Simulation summary

crystal & space group & functional & total magnetic moment per atom [μB/atom] \\
\hline
Cs$_{2}$Ba$_{2}$Sr$_{2}$W$_{2}$O$_{11}$ & P1, no. 1 & DFT-PBEsol & 0.0 \\